First-principles data

compound	space group	method	adsorption energy of N by r2SCAN [eV]
ScZr4S8 (0001) surface	R-3m, #166	DFT-r2SCAN	0.33